MgBrAt [C2/m]
functional: PET-MAD-S 1.6+D3(BJ) (machine-learned potential)
remark: without LO-TO splitting
ω_max(Γ): 258 cm^-1

CuInSn2 [P4/mmm]
functional: PET-OMat-S (machine-learned potential)
remark: without LO-TO splitting
ω_max(Γ): 112 cm^-1

Y4AlSe2 [Cmcm]
functional: MACE-MPA-0 (machine-learned potential)
remark: without LO-TO splitting
ω_max(Γ): 244 cm^-1

SnAu2Sr3 [P4/mmm]
functional: PET-OMat-S (machine-learned potential)
remark: without LO-TO splitting
ω_max(Γ): 128 cm^-1

Cu6Sr2As5 [I4/mmm]
functional: PBEsol
remark: without LO-TO splitting
ω_max(Γ): 210 cm^-1

ScTe2 [Immm]
functional: PBEsol
remark: without LO-TO splitting
ω_max(Γ): 237 cm^-1

CaAlSi [I41md]
functional: r2SCAN
remark: without LO-TO splitting
ω_max(Γ): 433 cm^-1

AlCa2F8 [C2/m]
functional: PET-MAD-S 1.6 (machine-learned potential)
remark: without LO-TO splitting
ω_max(Γ): 641 cm^-1

Co6Ru [R-3]
functional: PBEsol
remark: without LO-TO splitting
ω_max(Γ): 252 cm^-1

Au8Zn2Sn [C2/m]
functional: PBEsol
remark: without LO-TO splitting
ω_max(Γ): 170 cm^-1

Ga2Ir2LaSr [P-3m1]
functional: PBEsol
remark: without LO-TO splitting
ω_max(Γ): 225 cm^-1

Ni6Pd [R-3m]
functional: PBEsol
remark: without LO-TO splitting
ω_max(Γ): 304 cm^-1

AlAuNiZr [P-3m1]
functional: EAM (force field)
remark: without LO-TO splitting
ω_max(Γ): 264 cm^-1

In4PdPt2 [R-3m]
functional: PET-OMAD-S (machine-learned potential)
remark: without LO-TO splitting
ω_max(Γ): 178 cm^-1

Y2TeS [P63/mmc]
functional: PET-MAD-S 1.6 (machine-learned potential)
remark: without LO-TO splitting
ω_max(Γ): 302 cm^-1

Ag2Ba4N [P21/m]
functional: PET-OMAD-S (machine-learned potential)
remark: without LO-TO splitting
ω_max(Γ): 361 cm^-1

AgCuAl3 [I4mm]
functional: PET-OMat-S (machine-learned potential)
remark: without LO-TO splitting
ω_max(Γ): 275 cm^-1

Ni3CoFe [I4mm]
functional: PET-OMat-S (machine-learned potential)
remark: without LO-TO splitting
ω_max(Γ): 276 cm^-1

CdZn3S3Te [Cm]
functional: PBEsol
remark: without LO-TO splitting
ω_max(Γ): 302 cm^-1

Pt3AgCu8 [C2/m]
functional: PET-OMat-S (machine-learned potential)
remark: without LO-TO splitting
ω_max(Γ): 239 cm^-1

Zr2TiC2 [C2/m]
functional: PBEsol
remark: without LO-TO splitting
ω_max(Γ): 623 cm^-1

Cd3Hg2SeTe4 [Imm2]
functional: Stillinger-Weber (force field)
remark: without LO-TO splitting
ω_max(Γ): 225 cm^-1

Y8MgS4 [I4/m]
functional: PET-OMAD-S (machine-learned potential)
remark: without LO-TO splitting
ω_max(Γ): 325 cm^-1

SnPtRhSc [I-4m2]
functional: PET-MAD-S 1.6 (machine-learned potential)
remark: without LO-TO splitting
ω_max(Γ): 250 cm^-1